Calculated properties

When the splitting of a free IrOI₂ molecule into neutral IrOI and I fragments is calculated with PBE0-D3(BJ)//ωB97X-D3(BJ) (remark: not checked against measurements; includes a large, rough spin-orbit shift; a ground state's spin is unsure), the bond dissociation energy at 0 K is 2.45 eV.

We ran r²SCAN-D4//ωB97X-D3(BJ) on the gas-phase dissociation VEtCl3 → VEtCl2 + Cl (remark: not checked against measurements) and found that its bond dissociation energy at 0 K is 3.68 eV.

We ran PBE0-D3(BJ)//ωB97X-D3(BJ) on the splitting of a free AlOI molecule into neutral AlO and I fragments (remark: not checked against measurements) and found that its bond dissociation energy at 0 K is 2.93 eV.

We ran r²SCAN-D4//ωB97X-D3(BJ) on the gas-phase dissociation InMe3(NH3) → InMe3 + NH3 (remark: not checked against measurements) and found that its bond dissociation energy at 0 K is 0.65 eV.

We ran PBE0-D3(BJ)//ωB97X-D3(BJ) on the unimolecular gas-phase decomposition of Cr(OH) to Cr + OH (remark: not checked against measurements) and found that its bond dissociation energy at 0 K is 3.47 eV.

When the splitting of a free NFCl₂ molecule into neutral NFCl and Cl fragments is calculated with PBE0-D3(BJ)//ωB97X-D3(BJ) (remark: not checked against measurements), the bond dissociation energy at 0 K is 1.42 eV.

We ran CCSD(T)//ωB97X-D3(BJ) on the gas-phase dissociation GaMe3(NH3) → GaMe3 + NH3 (remark: not checked against measurements) and found that its bond dissociation energy at 0 K is 0.69 eV.

When the splitting of a free ReO₂H molecule into neutral Re(O)H and O fragments is calculated with B2GP-PLYP-D3(BJ)//ωB97X-D3(BJ) (remark: not checked against measurements; a ground state's spin is unsure), the bond dissociation energy at 0 K is 6.90 eV.

When the gas-phase dissociation SiMe3(SH) → SiMe3 + SH is calculated with PBE0-D3(BJ)//ωB97X-D3(BJ) (remark: not checked against measurements), the bond dissociation energy at 0 K is 3.94 eV.

When the gas-phase dissociation LuO → Lu + O is calculated with r²SCAN-D4//ωB97X-D3(BJ) (remark: not checked against measurements; includes a large, rough spin-orbit shift; an atom's spin-orbit lowering may be too small), the bond dissociation energy at 0 K is 7.11 eV.

When the gas-phase dissociation As(SH)2 → As(SH) + SH is calculated with CCSD(T)//ωB97X-D3(BJ) (remark: not checked against measurements), the bond dissociation energy at 0 K is 2.47 eV.

We ran CCSD(T)//ωB97X-D3(BJ) on the splitting of a free MoHF₃ molecule into neutral MoF₃ and H fragments (remark: not checked against measurements) and found that its bond dissociation energy at 0 K is 2.43 eV.

We ran B2GP-PLYP-D3(BJ)//ωB97X-D3(BJ) on vapor-phase RuCl₂(NH₂) splitting into neutral RuCl₂ and NH₂ fragments (remark: not checked against measurements) and found that its bond dissociation energy at 0 K is 2.31 eV.

We ran B2GP-PLYP-D3(BJ)//ωB97X-D3(BJ) on the gas-phase dissociation HfCp(OH)3 → HfCp(OH)2 + OH (remark: not checked against measurements) and found that its bond dissociation energy at 0 K is 5.38 eV.

When the splitting of a free ZnClBr molecule into neutral ZnBr and Cl fragments is calculated with CCSD(T)//ωB97X-D3(BJ) (remark: not checked against measurements), the bond dissociation energy at 0 K is 4.44 eV.

We ran r²SCAN-D4//ωB97X-D3(BJ) on the gas-phase dissociation MoCl4(OMe) → MoCl4 + OCH3 (remark: not checked against measurements) and found that its bond dissociation energy at 0 K is 2.27 eV.

When the gas-phase dissociation InCl(NEt2) → InCl + NEt2 is calculated with PBE0-D3(BJ)//ωB97X-D3(BJ) (remark: not checked against measurements), the bond dissociation energy at 0 K is 0.55 eV.

When the splitting of a free BeI₂ molecule into neutral BeI and I fragments is calculated with ωB97M-V//ωB97X-D3(BJ) (remark: not checked against measurements), the bond dissociation energy at 0 K is 4.03 eV.

When the splitting of a free GeClI₃ molecule into neutral GeI₃ and Cl fragments is calculated with PBE0-D3(BJ)//ωB97X-D3(BJ) (remark: not checked against measurements), the bond dissociation energy at 0 K is 3.43 eV.

We ran B2GP-PLYP-D3(BJ)//ωB97X-D3(BJ) on the gas-phase dissociation SiCl2(NEtMe) → SiCl2 + NEtMe (remark: not checked against measurements) and found that its bond dissociation energy at 0 K is 2.32 eV.

We ran PBE0-D3(BJ)//ωB97X-D3(BJ) on the gas-phase dissociation HfCpCl2 → HfCl2 + Cp (remark: not checked against measurements) and found that its bond dissociation energy at 0 K is 4.69 eV.

We ran PBE0-D3(BJ)//ωB97X-D3(BJ) on vapor-phase MoO(NH₂) splitting into neutral MoO and NH₂ fragments (remark: not checked against measurements) and found that its bond dissociation energy at 0 K is 3.91 eV.

When the gas-phase dissociation AlMe2Cl → AlMeCl + CH3 is calculated with CCSD(T)//ωB97X-D3(BJ) (remark: not checked against measurements), the bond dissociation energy at 0 K is 3.54 eV.

We ran PBE0-D3(BJ)//ωB97X-D3(BJ) on the gas-phase dissociation Si(OH)(OEt) → Si(OH) + OEt (remark: not checked against measurements; a structure keeps a stray imaginary mode) and found that its bond dissociation energy at 0 K is 4.54 eV.